Formula; Theory; Chemisorption energy of the last oxygen atoms added [eV]; Average O adsorption energy [eV]
oxygen on Pt(111) at +2% strain, after 10 L of O2 at 450 K; the mean of r²SCAN and BEEF-vdW; -1.24; -1.24
oxygen adsorbed on W(110) after dosing 3 L O2 at 350 K; the mean of r²SCAN and BEEF-vdW; -4.08; -4.13
oxygen on Zr(0001), after 30 L of O2 at 300 K; PET-MAD (a learned potential); -6.46; -6.82
oxygen on a monolayer of Rh on Ru(0001), after 30 L of O2 at 400 K; BEEF-vdW (VASP); -1.59; -1.65
oxygen adsorbed on Ru(0001) after dosing 3 L O2 at 200 K; PET-MAD (a learned potential); -2.78; -3.28
oxygen adsorbed on a single atomic layer of rhodium on platinum (111) after a dose of 1000 langmuir of O2 at 250 kelvin; PET-MAD (a learned potential); -1.89; -2.75
oxygen adsorbed on Mo(110) after dosing 3 L O2 at 350 K; BEEF-vdW (VASP); -3.77; -3.93
oxygen on Re(0001), after 1000 L of O2 at 450 K; r²SCAN (VASP); -3.30; -3.52